{"compound": "SrCaPt8B2", "space_group": "P6/mmm", "system": "C substituting for B, 25% C", "method": "HLE17", "density of states within about 0.4 eV of the Fermi energy [states/eV per atom]": 0.353}
{"compound": "monoclinic Pt2S2SeTe", "space_group": "P2/m, monoclinic", "system": "S_{Te}^×, supercell of 24 atoms", "method": "HSE06", "density of states within about 0.4 eV of the Fermi energy [states/eV per atom]": 0.044}